Simulation summary

Crystal & Space group & System & Functional & Remark & Wavenumber of the lowest-lying optical phonon at the Brillouin zone centre (negative if imaginary) [cm^-1] \\
\hline
h-MgO & P63/mmc & - & LDA & - & 294.6 \\
NbAs$_2$ & No. 139 & at the lattice parameters of NbSi$_2$ & SevenNet-l3i5 (machine-learned potential) & - & 174.1 \\
1T-TiTe$_2$ & No. 164 & biaxial ε$_∥$ = +3%, (0001) plane & r2SCAN+rVV10 & - & 101.9 \\
AgO & No. 131 & - & PBEsol & - & 118.7 \\
Mn$_2$SeTe & No. 115 & - & PBE & not the ground state & 65.24 \\
LaCu$_2$InO$_4$ & No. 12 & - & PBE & - & 70.43 \\
Sr$_2$ZrTiO$_6$ & No. 123 & - & rigid-ion Morse (force field) & - & -79.22 \\
MnNiZn2Te4 & Pmm2 & - & PET-OMat-S (machine-learned potential) & - & 37.09 \\